{"compound": "Y₂Ru₂Ga₂C", "space_group": "No. 12", "method": "r2SCAN", "colour CIELAB (L*)": 76, "colour CIELAB (a*)": 0.00, "colour CIELAB (b*)": 3, "colour CIELAB (C*)": 3}
{"compound": "Sr₂MgIr₂Ga", "space_group": "No. 72", "method": "r2SCAN", "colour CIELAB (L*)": 80, "colour CIELAB (a*)": 2, "colour CIELAB (b*)": 2, "colour CIELAB (C*)": 3}